Calculated properties

Compound, Symmetry, Case, Theory, Result
Al7P3As2Sb2, R3m, constrained to the Ga7P3As2Sb2 lattice, DFT-r2SCAN, average nearest-neighbor distance 2.436 Å; average of the 4 shortest interatomic distances from the Al site 2.477 Å
BaPdO3 (barium palladium oxide), P6322, constrained to the CaPdO3 lattice, DFT-r2SCAN, average nearest-neighbor distance 2.046 Å; average of the 6 shortest interatomic distances from the Ba site 2.420 Å